Simulation summary

r2SCAN predicts that intermetallic Ru4CoNi5 in P2/m has a near-Fermi-level density of states (DOS, window half-width ≈ 0.4 eV) of 1.112 states/eV per atom, a spin polarization near the Fermi level of -33.02 % and a highest spin magnetic moment among all atomic sites of 2.066 Bohr magnetons.
PBEsol predicts that La3SbBi2 in Immm has a near-Fermi-level density of states (DOS, window half-width ≈ 0.4 eV) of 0.210 states/eV per atom and a maximum zone-centre phonon frequency ω_max of the modelled cell of 138.3 cm^-1.
r2SCAN gives AuNiAgIn in F222 a near-Fermi-level density of states (DOS, window half-width ≈ 0.4 eV) of 0.492 states/eV per atom, a maximum zone-centre phonon frequency ω_max of the modelled cell of 186.6 cm^-1 and a formation energy referenced to the I-4m2 phases of AuAg2In and AuNi2In of 67.67 meV/atom.
LDA gives VScO2Cl2 in Pmm2 a near-Fermi-level density of states (DOS, window half-width ≈ 0.4 eV) of 0.450 states/eV per atom, a spin polarization near the Fermi level of 99.99 % and a highest spin magnetic moment among all atomic sites of 2.093 Bohr magnetons.
PBEsol gives Ti6Mn4FeRu in I4/mmm a near-Fermi-level density of states (DOS, window half-width ≈ 0.4 eV) of 0.888 states/eV per atom, a spin polarization near the Fermi level of -29.15 %, a Voigt–Reuss–Hill shear modulus of 79.16 GPa, a VRH Young's modulus of 208.8 GPa, a maximum zone-centre phonon frequency ω_max of the modelled cell of 328.0 cm^-1 and a highest spin magnetic moment among all atomic sites of 0.730 Bohr magnetons.
HSE06 predicts that Ge2Si3C2 in R3m (at 6 GPa) has a near-Fermi-level density of states (DOS, window half-width ≈ 0.4 eV) of 0.117 states/eV per atom.
LDA predicts that Sn7Si9 (tin silicide) in R3m (on the lattice of Ge7Si9) has a near-Fermi-level density of states (DOS, window half-width ≈ 0.4 eV) of 0.155 states/eV per atom.
r2SCAN predicts that W8Al3C in P422 has a near-Fermi-level density of states (DOS, window half-width ≈ 0.4 eV) of 0.566 states/eV per atom and a maximum zone-centre phonon frequency ω_max of the modelled cell of 582.6 cm^-1.
HSE06 gives Zr4V3CrGe4 (zirconium vanadium chromium germanide) in C2/m (at 5 GPa) a near-Fermi-level density of states (DOS, window half-width ≈ 0.4 eV) of 0.329 states/eV per atom.
HSE06 gives Al4Ga3InCa2Ba2 in I4mm a near-Fermi-level density of states (DOS, window half-width ≈ 0.4 eV) of 0.257 states/eV per atom.
PBEsol predicts that W2GeSi3 in P4/mmm has a near-Fermi-level density of states (DOS, window half-width ≈ 0.4 eV) of 0.170 states/eV per atom, a Voigt–Reuss–Hill shear modulus of 186.7 GPa, a VRH Young's modulus of 437.4 GPa, an elastic stiffness constant C11 of 476.0 GPa, an elastic stiffness constant C12 of 68.83 GPa and an elastic stiffness constant C13 of 99.33 GPa.
PBEsol predicts that Ag2SeS in Cm has a near-Fermi-level density of states (DOS, window half-width ≈ 0.4 eV) of 0.390 states/eV per atom, a maximum zone-centre phonon frequency ω_max of the modelled cell of 269.9 cm^-1 and a formation energy referenced to the C2/m phases of AgSe and AgS of 0.253 meV/atom.
PBEsol predicts that Rh4Ba2Ge2AsP in Amm2 has a near-Fermi-level density of states (DOS, window half-width ≈ 0.4 eV) of 0.472 states/eV per atom, a Voigt–Reuss–Hill shear modulus of 45.62 GPa, a VRH Young's modulus of 115.4 GPa, a maximum zone-centre phonon frequency ω_max of the modelled cell of 354.0 cm^-1, a formation energy referenced to the I4mm phases of BaRh2GeP and BaRh2GeAs of 1.843 meV/atom and a Voigt-Reuss-Hill Poisson ratio ν_VRH of 0.265.
LDA predicts that Mo2N (molybdenum nitride) in Pmmn has a near-Fermi-level density of states (DOS, window half-width ≈ 0.4 eV) of 0.409 states/eV per atom.
PBEsol predicts that intermetallic Rh5Co in P4/mmm (at 1.5 GPa) has a near-Fermi-level density of states (DOS, window half-width ≈ 0.4 eV) of 1.368 states/eV per atom, a maximum zone-centre phonon frequency ω_max of the modelled cell of 259.0 cm^-1 and a highest spin magnetic moment among all atomic sites of 1.543 Bohr magnetons.
HSE06 gives intermetallic ScIn in P4/mmm a near-Fermi-level density of states (DOS, window half-width ≈ 0.4 eV) of 0.620 states/eV per atom.
OFR2 predicts that intermetallic PtAu3 in P4/mmm has a near-Fermi-level density of states (DOS, window half-width ≈ 0.4 eV) of 0.453 states/eV per atom.
vdW-DF2 gives intermetallic HfPdPtAu in F222 a near-Fermi-level density of states (DOS, window half-width ≈ 0.4 eV) of 0.362 states/eV per atom and a formation energy referenced to the I4/mmm phases of HfPd2Au and HfPt2Au of -11.02 meV/atom.
vdW-DF-cx gives intermetallic AuNi5 in Cmmm a near-Fermi-level density of states (DOS, window half-width ≈ 0.4 eV) of 1.544 states/eV per atom, a spin polarization near the Fermi level of -58.33 % and a highest spin magnetic moment among all atomic sites of 0.558 Bohr magnetons.
HSE06 predicts that intermetallic Ti2V3Fe in R-3m has a near-Fermi-level density of states (DOS, window half-width ≈ 0.4 eV) of 0.566 states/eV per atom.
AM05 gives intermetallic Zr2Pd4HgAu in Cmmm a near-Fermi-level density of states (DOS, window half-width ≈ 0.4 eV) of 0.461 states/eV per atom.
r2SCAN gives LaSi2Sb in P4/mmm (remark: doubtful) a near-Fermi-level density of states (DOS, window half-width ≈ 0.4 eV) of 0.533 states/eV per atom.
PBEsol predicts that LaYBiSe (lanthanum yttrium bismuth selenide) in Cm has a near-Fermi-level density of states (DOS, window half-width ≈ 0.4 eV) of 0.446 states/eV per atom and a maximum zone-centre phonon frequency ω_max of the modelled cell of 172.8 cm^-1.
r2SCAN+SOC gives intermetallic Ti10AlGa in C2/m a near-Fermi-level density of states (DOS, window half-width ≈ 0.4 eV) of 1.180 states/eV per atom.